Compound, Case, Theory, Remark, "Initial-state B 1s core-level binding-energy shift relative to the perfect crystal, averaged over 2 atoms 1.6 Å from the defect center [eV]", "Initial-state B 1s core-level binding-energy shift relative to the perfect crystal, averaged over 2 atoms 2.6 Å from the defect center [eV]", "Initial-state B 1s core-level binding-energy shift relative to the perfect crystal, averaged over 2 atoms 3.2 Å from the defect center [eV]", "B 1s XPS binding energy shift from the pristine host (initial-state approximation, one atom 3.3 Å away from the defect center) [eV]", "B 1s XPS binding energy shift from the pristine host (initial-state approximation, one atom 3.5 Å away from the defect center) [eV]"
h-boron nitride, "beryllium–vacancy complex (BeB–VN), -2 charge state, lattice parameters fixed at experimental values", r2SCAN, "such values missed their lab check, which had only other elements", -2.00, -2.48, -2.06, -1.23, -2.33